Calculated properties

When triclinic WMoSr2O6 (P-1) is calculated with DFT-r2SCAN, the average distance d_avg from W to the 6 nearest atoms is 1.962 Å. We ran r2SCAN+rVV10 on WF5 (C2/c) and found that its average distance d_avg from W to the 6 nearest atoms is 1.899 Å. We ran DFT-r2SCAN on monoclinic W5Ta3N8 (C2/m) and found that its average distance d_avg from W to the 6 nearest atoms is 2.197 Å and its average distance d_avg from Ta to the 6 nearest atoms is 2.203 Å. We ran r2SCAN+rVV10 on Mg2MoWSe8 (C2) and found that its average distance d_avg from W to the 6 nearest atoms is 2.540 Å and its average distance d_avg from Mo to the 6 nearest atoms is 2.549 Å.